Task: estimate the HSE06 result for the (101) surface plane of FeIn$_{2}$S$_{4}$ [I-42m, No. 121] (film thickness 14.8 Å) (remark: doubtful).
Answer: electron affinity 4.87 eV